AgCdInS3 [Cm, monoclinic]
functional: DFT (r2SCAN)
ΔH_f: -0.64 eV/atom

Hf2CuSi4 [Cmcm]
functional: DFT (r2SCAN)
ΔH_f: -0.52 eV/atom

In3Y5 [P6_3/mcm, hexagonal]
functional: r2SCAN+rVV10
ΔH_f: -0.54 eV/atom

GaGeSe [R-3m, rhombohedral]
functional: r2SCANh
ΔH_f: -0.48 eV/atom

BCaN [Cmcm, orthorhombic]
functional: DFT (r2SCAN)
ΔH_f: -1.03 eV/atom

CN2Na2 [C2/m, monoclinic]
functional: DFT (r2SCAN)
ΔH_f: -0.59 eV/atom

Hf2Si [I4/mcm, tetragonal]
functional: DFT (LDA)
ΔH_f: -0.79 eV/atom
expt.: formation enthalpy = -190 kJ/mol (298 K)

CrO48Pm16Se7 [P-1, triclinic]
functional: DFT (r2SCAN)
ΔH_f: -2.54 eV/atom

Ag7CuGe4S8Se4 [P1, triclinic]
functional: r2SCANh
ΔH_f: -0.32 eV/atom

Ba16IrO48Ti12Zr3 [R3m, rhombohedral]
functional: DFT (r2SCAN)
ΔH_f: -3.34 eV/atom

Al2Mg3N4 [C2/c, monoclinic]
functional: r2SCANh
ΔH_f: -1.15 eV/atom

AlFeO5Ti [Cm, monoclinic]
functional: r2SCAN+U
ΔH_f: -2.77 eV/atom